Computed values

Task: estimate the HSE result for Sb_Sn in Sn₃HfS₇Se (R3m) (1 in 12) (remark: doubtful: it includes the strain energy of another functional's geometry).
Answer: ΔE_sub 1.06 eV

Task: estimate the r²SCAN result for Fe_Zn (site 3 of 4) in Zn₆SSe₅ (Pmm2) (1 in 24).
Answer: ΔE_sub 1.23 eV

Q: What does PET-OMat-S (machine-learned potential) give for Zn_Al in Al₂Co (P4/mmm) (1 in 16)?
A: The ΔE_sub is 0.43 eV.

Q: What does LDA+SOC give for Sb substituting for Si (site 2 of 2) in Ti4Pt4GeSi3 (I-42m) (1 in 6)?
A: The ΔE_sub is 1.31 eV.

Task: estimate the GGA-PBEsol result for C_B in RuNb₂B₂ (P4/mnc) (1 in 16).
Answer: ΔE_sub 1.37 eV

Q: What does LAK give for Y_W in hexagonal tungsten silicide (P6₂22) (1 in 9) (remark: doubtful: it includes the strain energy of another functional's geometry)?
A: The ΔE_sub is 1.73 eV.

Task: estimate the r2SCAN+D3(BJ)-ATM result for Sb substituting for Se (next to 1 Hf and 2 Sn) in Hf2ZrSn2Se10 (P-1) (1 in 20) (remark: doubtful: it includes the strain energy of another functional's geometry).
Answer: ΔE_sub 1.49 eV

Task: estimate the PET-OMat-S (machine-learned potential) result for As_C in BaNCOI (Pnma) (1 in 8).
Answer: ΔE_sub 3.00 eV